According to r²SCAN, Ta$_{2}$CN [Cmc2$_{1}$] has a dimensionless electron–phonon coupling λ$_{el}$-ph of 0.529 and an electron MFP at 300 K of 4.195 nm.

According to optPBE-vdW, CdMgSeTe [I2$_{1}$2$_{1}$2$_{1}$] has a m$_{e}$* of 0.13 m0.

According to r²SCAN, MoV$_{5}$ [P$\bar{3}$m1] has an average volume per atom of 13.6 Å³ per atom.

According to MACE-MPA-0 (machine-learned potential), Sn$_{2}$Pd$_{2}$Ba [C2/m] (+2.4% [100] uniaxial strain, lateral dimensions fixed) (remark: without LO-TO splitting) has a maximum zone-center phonon frequency (no LO-TO splitting) of 160 cm^-1.

According to MACE-MPA-0 (machine-learned potential), SrPbBa$_{2}$O$_{4}$ [Cmmm] (remark: doubtful: the cell and its end members may not have kept one structure) has a formation energy referenced to the Cmmm phases of Ba$_{3}$SrO$_{4}$ and Pb$_{3}$SrO$_{4}$ of -3.323 meV atom⁻¹.

According to PBEsol, RhPdFeGe [F$\bar{4}$3m] has a frequency of the lowest Γ-point optical mode (negative values denote imaginary frequencies) of 90.77 cm^-1.

According to r²SCAN, K3In2Cl5 [I4/mmm] has an average volume per atom of 31.7 Å³ per atom.

At the HISS+SOC level, GaAl$_{2}$InAs$_{2}$Sb$_{2}$ [Pm] (under biaxial strain of +0.75% in the (010) plane) shows a computed minimum vertical band gap of 0.865 eV, a strain-induced change in total energy of 1.299 meV atom⁻¹ and a mean biaxial stress (tension positive) of 1.029 GPa.

According to r²SCAN, Cu$_{3}$In$_{2}$YO$_{6}$ [C2/m] has a maximum zone-centre vibrational frequency of the computational cell of 671.0 cm^-1 and a formation energy referenced to the R$\bar{3}$m phases of YCuO$_{2}$ and InCuO$_{2}$ of 21.36 meV atom⁻¹.

At the PBEsol level, ordered Mg$_{0.4}$Zn$_{0.6}$Te [I$\bar{4}$m2] (+0.75% [110] uniaxial strain) shows a frequency of the lowest Γ-point optical mode (negative values denote imaginary frequencies) of 31.51 cm^-1, an average high-frequency dielectric constant of 7.519 and a direction-averaged n(0) of 2.742.

According to r²SCAN, SrBa$_{2}$Sb$_{2}$ [P$\bar{3}$m1] has an average volume per atom of 43.1 Å³ per atom.

According to HSE06, Nb$_{2}$NaLiO$_{6}$ [Pmm2] has a computed minimum vertical band gap of 3.334 eV.

According to MACE-MPA-0 (machine-learned potential), Ir$_{3}$Mn [P4/mmm] (remark: not the ground state) has an average volume per atom of 14.1 Å³ per atom.

At the r²SCAN level, ZnSnS$_{2}$ [C2] shows an average volume per atom of 22.9 Å³ per atom.

At the PBEsol level, AgNa$_{2}$AsTe$_{4}$ [I$\bar{4}$] (remark: doubtful: the gap is so narrow that the bands may be inverted) shows a m$_{e}$* of 0.86 m0.

According to PBEsol, Cd$_{2}$Be$_{2}$STe$_{3}$ [P$\bar{4}$m2] (remark: doubtful) has a static ε$_{r}$ of 13.2.

At the r²SCAN level, GaCuAgIr [F$\bar{4}$3m] (in the IrPdCuGa lattice) shows a computed VBM–CBM gap of 0.00 eV.

At the r²SCAN+rVV10 level, MoNa$_{2}$Br$_{6}$ [R$\bar{3}$] (-1.5% [11$\bar{2}$0] uniaxial strain) shows a lattice parameter c of 17.93 Å, a density ρ of 4.067 g cm⁻³, an average nearest-neighbour interatomic distance of 2.627 Å, a shortest Br nearest-neighbour distance of 2.551 Å, a maximum distance from Br to its first-shell neighbors of 2.953 Å and a ⟨ε$_{⊥}$⟩ of 0.468 %.

According to HSE06, chalcopyrite cadmium germanium phosphide [I$\bar{4}$2d] (biaxially strained by -3% in the (110) plane, cell otherwise fixed) has a computed VBM–CBM gap of 1.75 eV. When unstrained CdGeP2 (chalcopyrite, I-42d) is measured, the band gap is 1.72 eV.

According to r²SCAN, SnAuSb$_{2}$ [Cmmm] (at 1 GPa) has an average volume per atom of 25.4 Å³ per atom.

At the MACE-MPA-0 (machine-learned potential) level, ZrHf$_{3}$CN$_{3}$ [Pmmm] (remark: without LO-TO splitting) shows a maximum zone-center phonon frequency (no LO-TO splitting) of 551 cm^-1.

At the GAM level, InAuZr [F$\bar{4}$3m] shows an average volume per atom of 24.0 Å³ per atom.

At the HISS level, Zn$_{2}$CdMgO$_{4}$ [P$\bar{4}$2m] shows a computed VBM–CBM gap of 3.28 eV.

According to r²SCAN, ZnMg$_{4}$S$_{2}$Se$_{3}$ [Imm2] (under biaxial strain of +1.5% in the (001) plane) has a frequency of the lowest Γ-point optical mode (negative values denote imaginary frequencies) of 56.22 cm^-1, an average high-frequency dielectric constant of 4.394 and a direction-averaged n(0) of 2.096.

According to r²SCAN+D3(BJ), GaPSiS [P3m1] has a hole effective mass m$_{h}$* harmonically averaged over directions of 0.438 m0.

According to r²SCAN+rVV10, Pb3HgSe3Te [R3m] has a hole effective mass m$_{h}$* harmonically averaged over directions of 0.682 m0.

According to HISS, HfPdAgGa [F-43m] has a N(E) within ~0.2 eV of E$_{F}$ of 0.258 states/eV per atom and a ⟨v$_{F}$⟩ of 7.084 10⁵ m/s.

At the PBEsol level, Cu$_{2}$Pt$_{3}$ [R$\bar{3}$m] shows a computed VBM–CBM gap of 0.00 eV.

At the r²SCAN+D3(BJ) level, GaAcCaO$_{4}$ [I4mm] shows an average volume per atom of 13.2 Å³ per atom.

According to r²SCAN+D3(BJ)-ATM, VSr$_{3}$PO$_{8}$ [R3m] has an average volume per atom of 13.3 Å³ per atom.

At the rMS-RPBEl level, AgPd$_{3}$Ca$_{2}$ [R$\bar{3}$m] shows an average volume per atom of 19.8 Å³ per atom.

According to r²SCAN, CrRu2 [I4/mmm] has a computed VBM–CBM gap of 0.00 eV.